| Crystal | Case | Theory | Remark | Result |
|---|---|---|---|---|
| Pt_4 cluster on the clean wurtzite ZnO(10-10) surface | most stable cluster geometry obtained, surface reaction not included | rev-vdW-DF2 | the same calculation in r2SCAN+rVV10 missed its lab check; rests on an intact structure that is metastable against reacting with the surface; the program warned about an electronic state; the flat form isn't level | per-atom atomization energy of the supported cluster, to free atoms and the bare surface 4.19 eV |
| a 2-atom Nb cluster on Si(111), with one H on each top Si atom | lowest form found, including any reaction with the surface | rev-vdW-DF2 | the same calculation in r2SCAN+rVV10 missed its lab check; it reacts with the surface, and a lower structure may well be missing; the program warned about an electronic state | per-atom atomization energy of the supported cluster, to free atoms and the bare surface 4.86 eV |
| Nb3 cluster on W(110) | most stable cluster geometry obtained, surface reaction not included | DFT-PBEsol | the same calculation in r2SCAN+rVV10 missed its lab check; the program warned about an electronic state | per-atom atomization energy of the supported cluster, to free atoms and the bare surface 7.48 eV |
| adsorbed nickel cluster of 3 atoms on clean monoclinic HfO<sub>2</sub>(-111) | most stable cluster geometry obtained, surface reaction not included | rev-vdW-DF2 | the same calculation in r2SCAN+rVV10 missed its lab check; the program warned about an electronic state | per-atom atomization energy of the supported cluster, to free atoms and the bare surface 3.07 eV |
| Pt_6 cluster on the clean distorted cubic TaN(100) surface | most stable cluster geometry obtained, surface reaction not included | DFT-PBEsol | the same calculation in r2SCAN+rVV10 missed its lab check; the program warned about an electronic state; a soft, vacancy-free slab, unlike the real crystal | per-atom atomization energy of the supported cluster, to free atoms and the bare surface 5.98 eV |
| 2-atom Ni cluster on the bare GaAs(110) surface | lowest-energy structure found, surface reactions included | rev-vdW-DF2 | the same calculation in r2SCAN+rVV10 missed its lab check; an atom lies within the surface; it reacts with the surface, and a lower structure may well be missing; the program warned about an electronic state | per-atom atomization energy of the supported cluster, to free atoms and the bare surface 3.92 eV |
| a 2-atom Pd cluster on bare TiN(111), ending in Ti | lowest form found, unreacted with the surface | RPBE | the same calculation in r2SCAN+rVV10 missed its lab check; the slab's magnetism may be an artefact | per-atom atomization energy of the supported cluster, to free atoms and the bare surface 4.04 eV |
| cluster of 2 Pt atoms on a 4H-SiC(0001) surface whose top-layer Si atoms are each terminated by a single H | lowest-energy structure found, surface reactions included | rev-vdW-DF2 | the same calculation in r2SCAN+rVV10 missed its lab check; it reacts with the surface, and a lower structure may well be missing; the program warned about an electronic state | per-atom atomization energy of the supported cluster, to free atoms and the bare surface 4.59 eV |
| a 6-atom Ni cluster on a free monolayer of MoS2, with one top S in 16 missing | lowest form found, unreacted with the surface | rev-vdW-DF2 | the same calculation in r2SCAN+rVV10 missed its lab check; the program warned about an electronic state | per-atom atomization energy of the supported cluster, to free atoms and the bare surface 3.81 eV |
| graphene-supported Pt_5 cluster | most stable cluster geometry obtained, surface reaction not included | DFT-PBEsol | the same calculation in r2SCAN+rVV10 missed its lab check; the program warned about an electronic state | per-atom atomization energy of the supported cluster, to free atoms and the bare surface 3.86 eV |
| 6-atom Nb nanocluster on ML h-BN | most stable cluster geometry obtained, surface reaction not included | DFT-PBEsol | the same calculation in r2SCAN+rVV10 missed its lab check; the program warned about an electronic state | per-atom atomization energy of the supported cluster, to free atoms and the bare surface 5.01 eV |
| 3-atom Pt nanocluster on adsorbate-free beta-Si<sub>3</sub>N<sub>4</sub>(0001) | most stable cluster geometry obtained, surface reaction not included | DFT-PBEsol | the same calculation in r2SCAN+rVV10 missed its lab check; a much lower form may have been missed; the program warned about an electronic state; the surface is metastable, as it has a lower form | per-atom atomization energy of the supported cluster, to free atoms and the bare surface 6.14 eV |
| 4-atom Ni cluster on the bare MgO(100) surface | most stable cluster geometry obtained, surface reaction not included | HSE06+D3(BJ)//r²SCAN+rVV10 | the same calculation in r2SCAN+rVV10 missed its lab check | per-atom atomization energy of the supported cluster, to free atoms and the bare surface 2.19 eV; dissociation energy into adsorbed 2-atom and 2-atom clusters 0.60 eV |
| Ni_4 cluster on monolayer WSe<sub>2</sub> | most stable cluster geometry obtained, surface reaction not included | rev-vdW-DF2 | the same calculation in r2SCAN+rVV10 missed its lab check; rests on an intact structure that is metastable against reacting with the surface; the program warned about an electronic state | per-atom atomization energy of the supported cluster, to free atoms and the bare surface 2.95 eV |
| 5-atom Pt cluster on the bare GaN(10-10) surface | most stable cluster geometry obtained, surface reaction not included | DFT-PBEsol | the same calculation in r2SCAN+rVV10 missed its lab check; a larger cell may hold a lower, longer shape; the program warned about an electronic state | per-atom atomization energy of the supported cluster, to free atoms and the bare surface 5.14 eV |
| 2-atom tungsten cluster on the α-cristobalite SiO<sub>2</sub>(101) surface functionalized with 4.9 NH<sub>2</sub> groups per nm² | most stable cluster geometry obtained, surface reaction not included | HSE06+D3(BJ)//r²SCAN+rVV10 | the same calculation in r2SCAN+rVV10 missed its lab check; rests on an intact structure that is metastable against reacting with the surface; the surface is metastable, as it has a lower form | per-atom atomization energy of the supported cluster, to free atoms and the bare surface 2.77 eV |
| a 3-atom Pt cluster on monolayer WS2 | lowest form found, unreacted with the surface | DFT-PBEsol | the same calculation in r2SCAN+rVV10 missed its lab check; the program warned about an electronic state | per-atom atomization energy of the supported cluster, to free atoms and the bare surface 3.88 eV |
| a 2-atom Sn cluster on Ta(110) | lowest form found, unreacted with the surface | DFT-PBEsol | the same calculation in r2SCAN+rVV10 missed its lab check; the program warned about an electronic state | per-atom atomization energy of the supported cluster, to free atoms and the bare surface 4.54 eV |
| 4-atom Pt cluster on the bare (001) surface of tetragonal, β-Mo<sub>2</sub>N-type W<sub>2</sub>N | most stable cluster geometry obtained, surface reaction not included | DFT-PBEsol | the same calculation in r2SCAN+rVV10 missed its lab check; rests on an intact structure that is metastable against reacting with the surface; the program warned about an electronic state; the surface is metastable, as it has a lower form | per-atom atomization energy of the supported cluster, to free atoms and the bare surface 6.65 eV |
| Pt4 cluster on Ru(0001) | most stable cluster geometry obtained, surface reaction not included | DFT-PBEsol | the same calculation in r2SCAN+rVV10 missed its lab check; a larger cell may hold a lower, longer shape; the program warned about an electronic state | per-atom atomization energy of the supported cluster, to free atoms and the bare surface 6.15 eV |
| 4-atom Cu cluster on the bare, p(2×2)-reconstructed Ge(100) surface with buckled dimers | most stable cluster geometry obtained, surface reaction not included | HSE06+D3(BJ)//r²SCAN+rVV10 | the same calculation in r2SCAN+rVV10 missed its lab check | per-atom atomization energy of the supported cluster, to free atoms and the bare surface 2.93 eV; dissociation energy into adsorbed 2-atom and 2-atom clusters -0.21 eV |
| Ni_3 cluster on hydroxylated α-Al<sub>2</sub>O<sub>3</sub>(0001) with 15.3 bridging OH groups per nm² | most stable cluster geometry obtained, surface reaction not included | rev-vdW-DF2 | the same calculation in r2SCAN+rVV10 missed its lab check; the program warned about an electronic state | per-atom atomization energy of the supported cluster, to free atoms and the bare surface 2.40 eV |
| 6-atom Pt cluster on the bare ZrN(100) surface | most stable cluster geometry obtained, surface reaction not included | DFT-PBEsol | the same calculation in r2SCAN+rVV10 missed its lab check; a larger cell may hold a lower, longer shape; the program warned about an electronic state | per-atom atomization energy of the supported cluster, to free atoms and the bare surface 5.79 eV |
| Pt4 cluster on Ag(111) | most stable cluster geometry obtained, surface reaction not included | DFT-PBEsol | the same calculation in r2SCAN+rVV10 missed its lab check; rests on an intact structure that is metastable against reacting with the surface; the program warned about an electronic state | per-atom atomization energy of the supported cluster, to free atoms and the bare surface 4.98 eV |